Calculated properties

| Compound | System | Functional | Remark | Result |
|---|---|---|---|---|
| bare W(100) slab | one impact of a neutral 8 eV He atom, incident along the normal, on a line that passes 0.90 Å from W at the top and 1.31 Å from W 1.5 Å below the top, slab at 0 K, depths below the host's highest atom, negative above it | r2SCAN molecular dynamics | one trajectory, not a mean | Ek(slab) after 19.8 fs 0.31 eV; Ek(slab) after 23.9 fs 0.35 eV; Ek(slab) after 31.1 fs 0.35 eV; Ek(slab) after 38.1 fs 0.32 eV; Ek(slab) after 44.9 fs 0.28 eV; Ek(slab) after 51.8 fs 0.24 eV |
| bare (100) face of Si with tilted dimers in p(2×2) periodicity | one impact of a neutral 50 eV Ar atom, incident at 30° from the normal, on a line that passes 0.40 Å from Si 0.7 Å below the top and 1.33 Å from Si 1.4 Å below the top, slab at 0 K, depths below the host's highest atom, negative above it | r2SCAN molecular dynamics | one trajectory, not a mean | Ek(slab) after 23.2 fs 7.21 eV; Ek(slab) after 30 fs 34.50 eV; Ek(slab) after 73.4 fs 24.65 eV; Ek(slab) after 121.5 fs 7.74 eV; Ek(slab) after 156 fs 7.50 eV; Ek(slab) after 201.6 fs 8.33 eV |